When (tert-butylimido)tris(dimethylamido)tantalum adsorbed on a full inhibitor layer of aniline (bound by aniline → C6H6N* + ½ H2; 5.4 per nm²) on bare Cu(111) surface (cell footprint 1.48 nm², gas pressure set to 10 Pa) is calculated with transition-state theory on r2SCAN+rVV10 (remark: not checked against measurements; with estimated vibrations), the log10 θ_eq of the intact molecule at 250 °C, neglecting reactions is -10.1.
We ran transition-state theory on r2SCAN+rVV10 on HfCl4 adsorbed on a full inhibitor layer of isopropanol (bound by iPrOH + OH* → C3H7O* + H2O; 5.0 per nm²) on amorphous HfO2 with 6.7 OH per nm² (1.19 nm² cell, gas at 10 Pa) (remark: not checked against measurements; one patch of a glass that a learned potential made; with estimated vibrations) and found that its log10 θ_eq of the intact molecule at 250 °C, neglecting reactions is -9.1.
We ran transition-state theory on HSE06-D3(BJ)//r2SCAN+rVV10 on MoCl5 adsorbed on a full inhibitor layer of (dimethylamino)trimethylsilane (bound by SiMe3(NMe2) + H* → SiC3H9* + C2H7N; 2.5 per nm²) on hydroxylated α-cristobalite SiO2(101) (4.9 single silanols/nm²) (cell footprint 1.63 nm², gas pressure set to 10 Pa) (remark: not checked against measurements; with estimated vibrations) and found that its log10 θ_eq of the intact molecule at 400 °C, neglecting reactions is -9.0.
When TaCl5 adsorbed on a full inhibitor layer of aniline (bound by aniline → C6H6N* + ½ H2; 2.7 per nm²), less one molecule per cell, on bare W(110) surface (cell footprint 1.48 nm², gas pressure set to 10 Pa) is calculated with transition-state theory on r2SCAN+rVV10 (remark: not checked against measurements; with estimated vibrations), the log10 θ_eq of the intact molecule at 400 °C, neglecting reactions is 0.0.
When bis(ethylcyclopentadienyl)ruthenium adsorbed on a full inhibitor layer of 1,3-diisopropylimidazol-2-ylidene (bound by IiPr → C9H15N2* + ½ H2; 1.9 per nm²), less one molecule per cell, on bare Ru(0001) (1.57 nm² cell, gas at 10 Pa) is calculated with transition-state theory on rev-vdW-DF2//r2SCAN+rVV10 (remark: not checked against measurements; with estimated vibrations), the log10 θ_eq of the intact molecule at 250 °C, neglecting reactions is -7.1.
We ran transition-state theory on r2SCAN+rVV10 on tricarbonyl(1,3-cyclohexadiene)ruthenium adsorbed on a full inhibitor layer of trimethoxy(propyl)silane (bound by Si(nPr)(OMe)3 → SiC5H13O2* + CH3O*; 1.7 per nm²), less one molecule per cell, on pristine (100) surface of TiN (cell footprint 1.78 nm², gas pressure set to 10 Pa) (remark: not checked against measurements; with estimated vibrations) and found that its log10 θ_eq of the intact molecule at 250 °C, neglecting reactions is -5.2.